| crystal | space group | case | method | average displacement of first-nearest-neighbor atoms away from the defect site [Å] | maximum host-atom displacement [Å] |
|---|---|---|---|---|---|
| Ta4NbCN4 | P3m1 | neutral Ta vacancy defect (site 2 of 4), calculated in a cell of 40 atoms | DFT (r2SCAN) | 0.079 | 0.163 |
| FeNiSb6 | C2/m | neutral Sb vacancy defect (site 3 of 4), calculated in a cell of 32 atoms | DFT (r2SCAN) | 0.090 | 0.419 |
| Ga3Al2BAs6 | C2 | neutral Al vacancy (site 1 of 2), 72-atom cell | DFT (r2SCAN) | -0.203 | 0.273 |
| CaTaPd6 | P4/mmm | neutral Ta vacancy defect, calculated in a cell of 32 atoms | DFT (r2SCAN) | -0.001 | 0.068 |